First-principles data

r²SCAN predicts that the barium indium gallium germanide Ba3In2Ga2Ge4 (P-3m1) has a germanium 4p density of states at the Fermi energy per eV per germanium atom of 0.14.
r²SCAN gives Sc7Al3 intermetallic (Immm) a Weiss temperature of 224 K.
r2SCAN+rVV10 predicts that the lead cerium sulfide PbCe4S8 (C2/m) has a DOS at EF of 1.59 per eV per atom.
HSE06 gives the cesium strontium iridium hydride CsSrIrH6 (P312) a computed minimum direct band gap of 3.74 eV, a computed energy gap including spin-orbit interaction of 3.36 eV and a computed min. direct gap (incl. SOC) of 3.38 eV.
r²SCAN gives Ti6Ni16Si7 G-phase an elastic stiffness constant C11 of 375 GPa, an elastic stiffness constant C12 of 136 GPa and an elastic stiffness constant C44 of 113 GPa.
r²SCAN predicts that CaNi4Cu intermetallic (P-6m2) has a calcium 3d density of states at the Fermi energy per eV per calcium atom of 0.13, a nickel 3d density of states at the Fermi energy per eV per nickel atom of 0.79 and a copper 3d density of states at the Fermi energy per eV per copper atom of 0.10.
r²SCAN predicts that Np(P2S6)2 (I41/a) has an electron density-of-states effective mass of 18 m_e, an effective DOS Nc (T = 300 K) of 2e+21 cm⁻³, an energy distance to the next-lowest conduction band with the same spin orientation of 0.00 eV, an E_CBM(opposite spin) − E_CBM of 0.97 eV, a hole mass of 3.1 m_e and an effective hole mass for density of states calculations of 5.3 m_e.
r²SCAN gives the hafnium tantalum aluminum carbide Hf2Ta2AlC3 (P6_3/mmc) a hafnium 5d density of states at the Fermi energy per eV per hafnium atom of 0.20, a tantalum 5d density of states at the Fermi energy per eV per tantalum atom of 0.57, an aluminum 3p density of states at the Fermi energy per eV per aluminum atom of 0.074 and a carbon 2p density of states at the Fermi energy per eV per carbon atom of 0.23.
r²SCAN gives ErPtSn (P-62m) a CIE 1976 lightness of 76, an a* (CIELAB colour) of 1, a CIE 1976 b* coordinate of 7 and a CIELAB chroma C* of 7.
r²SCAN gives Sc8NiSn2 intermetallic (C2/m) a magnetic moment at the Sn site of -0.03 Bohr magnetons.
Experimentally, Ba2EuNbO6 (Fm-3m) has a density of 6.75 g/cm³. r²SCAN predicts that Ba2EuNbO6 (Fm-3m) has a mass density of 6.57 g/cm3.
r2SCAN+rVV10 predicts that Ba2SnGeTe5 (Cmc2_1) has a Ba 5p PDOS per atom integrated over occupied states of 6.0, a Ba 5p-band center vs. EF (occupied states) of -13.33 eV, a Sn 5s PDOS per atom integrated over occupied states of 1.8, a Sn 5s-band center vs. EF (occupied states) of -5.99 eV, a Sn 5p PDOS per atom integrated over occupied states of 2.0 and a Ge 4s PDOS per atom integrated over occupied states of 1.5.